Simulation summary

When a (112̄0)-cut slab of InGaTe (about 8 Å thick) is calculated with PBEsol, the density of states within about 0.2 eV of the Fermi level is 0.302 states/eV per atom. When As substituting for S (site 1 of 3) in Pt4S4SeTe3 in Cm (1 in 12) is calculated with HSE06, the theoretical gap between filled and empty levels is 0.000 eV.